DFT (PBE) predicts that Br6 Pb1 Rb2 in Fm$\bar{3}$m, no. 225 has a mass density of 4.15 g/cc, an energy relative to the most stable decomposition products of 62 meV atom⁻¹ and a crystal binding energy relative to isolated atoms of 2.50 eV per atom.

r2SCAN+rVV10 gives Br3 Cl1 Mg2 in R$\bar{3}$m, no. 166 (no spin) a mass density of 2.17 g/cc and a crystal binding energy relative to isolated atoms of 3.03 eV per atom.